Computed values

Compound; Symmetry; Case; Method; Remark; Result
BaPd4BiP2; #123; neutral Pd_P, 32-atom supercell; PBEsol; -; electronic density of states near the Fermi level (within about 0.4 eV) 0.613 states/eV per atom
MgHfZn11; #2; Li_Zn (site 5 of 7), 1 of 22 replaced; PBEsol; -; electronic density of states near the Fermi level (within about 0.4 eV) 0.249 states/eV per atom
Ag2SnSb; #11; -; r2SCAN; -; electronic density of states near the Fermi level (within about 0.4 eV) 0.348 states/eV per atom
fcc Fe; Fm-3m; Pt substituting for Fe, 1 in 27; optB88-vdW; -; "electronic density of states near the Fermi level (within about 0.4 eV) 1.362 states/eV per atom; spin polarisation in the vicinity of the Fermi level -47.71 %; cell spin magnetic moment 68.28 Bohr magnetons; largest local magnetic moment (spin contribution) 2.613 Bohr magnetons"
Mg4YPt2; #136; -; mBEEF; -; electronic density of states near the Fermi level (within about 0.4 eV) 0.518 states/eV per atom
Rh4Pt5; #139; -; r2SCAN; -; "electronic density of states near the Fermi level (within about 0.4 eV) 1.564 states/eV per atom; polycrystalline shear modulus in the Voigt-Reuss-Hill approximation 106.1 GPa; Young's modulus E in the Hill approximation 282.2 GPa; C11 425.8 GPa; C12 184.6 GPa; C13 220.3 GPa"
NbVSb4; #8; Ta_Nb, 1 of 6 replaced; optB88-vdW; -; electronic density of states near the Fermi level (within about 0.4 eV) 0.352 states/eV per atom
SrLa4Mg; #123; -; SOGGA; -; electronic density of states near the Fermi level (within about 0.4 eV) 1.395 states/eV per atom
Y2Pd3ZnSi4; #115; Cu_Pd (5-fold site), 1 of 12 replaced; PBEsol; -; electronic density of states near the Fermi level (within about 0.4 eV) 0.335 states/eV per atom
Y2Al3Si2; #12; Zr_Y, 1 of 8 replaced; r2SCAN; -; electronic density of states near the Fermi level (within about 0.4 eV) 0.261 states/eV per atom
NbMoAs2; #7; -; HSE06; -; electronic density of states near the Fermi level (within about 0.4 eV) 0.396 states/eV per atom
L12 AuCu3; Pm-3m; Mg substituting for Cu, 4.17% Mg; r2SCAN+D3(BJ); doubtful; electronic density of states near the Fermi level (within about 0.4 eV) 0.288 states/eV per atom
HfTiC2; #129; -; WC; -; electronic density of states near the Fermi level (within about 0.4 eV) 0.160 states/eV per atom
Sb3Se2; R-3m; -; r2SCAN+rVV10; -; electronic density of states near the Fermi level (within about 0.4 eV) 0.492 states/eV per atom
Mo6PtNi; P4/mmm; neutral Ni vacancy, 32-atom cell; AM05; -; electronic density of states near the Fermi level (within about 0.4 eV) 0.925 states/eV per atom
Nb2PdS6; #12; -; optB88-vdW; -; electronic density of states near the Fermi level (within about 0.4 eV) 0.169 states/eV per atom